When Ti2N2O (#36) is calculated with HSE06, the electron band mass is 0.85 mₑ.
When Ba2SiTe4 (#40) is calculated with SCAN, the electron band mass is 0.41 mₑ.
When Na5BrI4 (#139) is calculated with r2SCAN, the electron band mass is 0.30 mₑ.
When a freestanding sheet of Zr3Hf2S7Se3 (#8) (2L) is calculated with rVV10 (remark: doubtful), the electron band mass is 0.49 mₑ.